Simulation summary

r2SCAN meta-GGA run on Zr5N4 (R-3m), at 15 GPa finished: density of states within about 0.2 eV of the Fermi level = 0.408 states/eV per atom
HSE06 hybrid DFT run on Pb4Ge3Sn (Amm2), at 1 GPa finished: density of states within about 0.2 eV of the Fermi level = 0.156 states/eV per atom